Computed values

| compound | symmetry | functional | conduction-band effective mass [m₀] |
|---|---|---|---|
| triclinic C20H13IO2S | P-1, no. 2 | r²SCAN+rVV10 | 4.00 |
| Rb2SiSeS2 | C2/m | r²SCAN+rVV10 | 0.95 |
| tetragonal Sr2CuO2F2 | I4/mmm, no. 139 | r²SCAN | 0.80 |
| orthorhombic FeAlO3 | Pnma, no. 62 | r²SCAN+U | 9.10 |
| triclinic C13H13Br3O3 | P-1, no. 2 | r²SCAN+rVV10 | 8.40 |
| triclinic MgSnP2O7 | P-1, no. 2 | r²SCAN | 2.30 |
| triclinic C7H14ClNS2Sn | P-1, no. 2 | r²SCAN+rVV10 | 6.50 |
| monoclinic Li4CrPaO6 | C2, no. 5 | r²SCAN+U | 35.00 |
| rhombohedral Cs2PtU3O12 | R-3m, no. 166 | r²SCAN | 19.00 |
| orthorhombic MgZnF4 | Pnc2, no. 30 | r²SCAN | 0.52 |
| triclinic ZnNiTcO4 | P1, no. 1 | r²SCAN+U | 5.80 |
| monoclinic AgBiSnTe3 | P21/m, no. 11 | r²SCAN+rVV10 | 0.28 |
| Tl2Ba2O5 | Pnma | r²SCAN | 1.10 |
| Ba2CdReO6 | Fm-3m | r²SCAN | 2.40 |
| triclinic CsAgTeF6 | P1, no. 1 | r²SCAN | 1.60 |
| Ti2VO3(PO4) | P1 | r²SCAN+U | 6.90 |
| monoclinic LuMnF7 | P21/m, no. 11 | r²SCAN+U | 6.00 |
| Ni3(PO4)(P2O7) | P21/c | r²SCAN+U | 9.80 |
| monoclinic C13H8F2O | C2/c, no. 15 | r²SCAN+rVV10 | 7.20 |
| orthorhombic FrMgNiF6 | Imma, no. 74 | r²SCAN+U | 4.70 |
| rhombohedral Sr2AgO2F | R-3m, no. 166 | r²SCAN | 0.80 |
| monoclinic SbAsF8 | P21/m, no. 11 | r²SCAN+rVV10 | 0.81 |
| monoclinic GaPO2S2 | C2, no. 5 | r²SCAN | 0.72 |
| Rb4K2BiAs | P-6m2 | r²SCAN+rVV10 | 0.14 |
| monoclinic C16H18O4 | P21/c, no. 14 | r²SCAN+rVV10 | 1.90 |
| Rb3Ho(BO3)2 | P-3m1 | r²SCAN | 0.55 |
| Cu6OF11 | P1 | r²SCAN | 6.40 |
| Cs2KInAs2 | Ibam | r²SCAN+rVV10 | 0.19 |
| orthorhombic Ca3Ti2O7 | Cmcm, no. 63 | r²SCAN | 0.79 |
| NaNp5S8 | I-4 | r²SCAN | 4.60 |
| C8H5NO | P21/c | r²SCAN+rVV10 | 5.10 |
| monoclinic Ag6W3O8(TeO3)4 | C2/c, no. 15 | r²SCAN | 5.90 |